fully passivated Si(100)-2×1 with one OH on each dimer atom along one side of the row and one H on each along the other, band of the antisymmetric deformation of CH3 bonded to N (the higher in wavenumber of 2 such; 3 modes per cell) at the reacting site after the step O-H* + Hf(NEtMe)4 → O-Hf(NEtMe)3* + HNEtMe, cell area 1.2 nm² | PBEsol (remark: not checked against measurements; the product may have lower forms) | infrared intensity (per cell, field normal to the surface) 7.0 km/mol
amorphous SiO2 with a surface OH density of 4.1 nm⁻², band of the rock of CH3 bonded to Si (mixed with the antisymmetric Si-C stretch of CH3 bonded to Si; the 3rd highest in wavenumber of 3 such; one mode per cell) at the reacting site after the step O-H* + SiMe3(NMe2) → O-SiMe2(NMe2)* + CH4, cell area 1.5 nm² | PBEsol (remark: not checked against measurements; one small patch, and a learned potential made the glass; the product may have lower forms) | infrared intensity (per cell, field normal to the surface) 13 km/mol